DFT results

- monoclinic Sn2Ge2TeSe3 (Cm, monoclinic): r2SCAN (remark: doubtful: the cell and its end members may not have kept one structure) energy of mixing from SnGeTe2 and SnGeSe2 in the Cm structure 3.406 meV/atom